| compound | symmetry | system | theory | remark | surface energy [J/m²] |
|---|---|---|---|---|---|
| orthorhombic Rh5Sc6Ge | #71 | (001) surface plane, film thickness 20.5 Å | r2SCAN+rVV10 | - | 1.89 |
| monoclinic Ag3Au8 | #12 | (100) surface plane, film thickness 8.8 Å | HSE06 | doubtful: it includes the strain energy of another functional's geometry | 1.02 |
| orthorhombic Zr2HfN | #36 | (100) surface plane, film thickness 8.0 Å | HSE06 | doubtful: it includes the strain energy of another functional's geometry | 2.21 |
| tetragonal ZnCa4Ba | #123 | (110) surface plane, film thickness 8.1 Å | HSE06 | doubtful: it includes the strain energy of another functional's geometry | 0.40 |
| rhombohedral AlGa2Pd4Ca | #166 | (10-10) surface plane, film thickness 5.0 Å | PBEsol | - | 1.16 |
| Ag3CuAl3 | I4mm | (110) surface, 4.2 Å film | vdW-DF-cx | doubtful: it includes the strain energy of another functional's geometry | 1.30 |
| Pd4AuSn | C2/m | (100) surface, 12.5 Å film | LDA | doubtful: it includes the strain energy of another functional's geometry | 1.90 |
| orthorhombic CoMn | #51 | (100) surface plane, film thickness 7.8 Å | MEAM (force field) | - | 1.63 |
| antifluorite Li2O | - | (110) surface plane, film thickness 8.1 Å | SCAN | doubtful: it includes the strain energy of another functional's geometry | 1.12 |
| Mo3N2 | R-3m | (10-11) surface, 9.8 Å film | HSE06 | doubtful: it includes the strain energy of another functional's geometry | 2.77 |
| SrGeSe3 | C2/m | (001) surface, 4.7 Å film | MS-B86bl | doubtful: it includes the strain energy of another functional's geometry | 0.03 |
| tetragonal SnCs2Cl2At2 | #139 | (100) surface plane, film thickness 5.6 Å | HSE06 | - | 0.09 |
| Ca2Ni | Cmcm | (001) surface, 4.0 Å film | r2SCAN | - | 0.70 |
| orthorhombic Hf2O | #58 | (010) surface plane, film thickness 8.5 Å | vdW-DF-cx | doubtful: it includes the strain energy of another functional's geometry | 2.99 |
| cubic GaCo2Ge | #225 | (110) surface plane, film thickness 4.0 Å | SevenNet-0 (machine-learned potential) | - | 1.09 |
| trigonal Mn4NbZr | #164 | (10-10) surface plane, film thickness 4.2 Å | HSE06 | doubtful: it includes the strain energy of another functional's geometry | 1.86 |